Simulation summary

r2SCAN gives AlRhY (space group Pnma, #62) a net magnetization of 0.00 μB per atom. r2SCAN gives PdGdSi (space group P-6m2, #187) a heat of formation of -0.95 eV per atom. r2SCAN gives Mo2VN3 (space group P-6m2, #187) a crystal density of 8.28 g/cm³, an energy of cohesion of 5.80 eV per atom and a density of states at the Fermi level of 0.46 per eV per atom. r2SCAN+rVV10 gives CoBr2Cl2 (space group P-3m1) a crystal density of 3.87 g/cm³, an E_hull (compound itself excluded from the hull) of 106 meV per atom and an energy of cohesion of 2.65 eV per atom.